First-principles data

Po1 Ti1 [P6_3/mmc], Hf substitutional on Ti, doped with 12.5% hafnium by r²SCAN → density of states within about 0.4 eV of the Fermi level 0.881 states/eV per atom
Zr5Ti2N7 [I4/mmm] by r²SCAN+SOC → density of states within about 0.4 eV of the Fermi level 0.386 states/eV per atom
Co2 Cu3 Hf3 [P31m], Ir substitutional on Co, 1 out of 6 by BEEF-vdW → density of states within about 0.4 eV of the Fermi level 0.743 states/eV per atom
C2 Hf2 N3 Zr3 [Cm], neutral vacant Zr site (next to 3 C and 3 N), 30 atoms/cell by PBEsol → density of states within about 0.4 eV of the Fermi level 0.239 states/eV per atom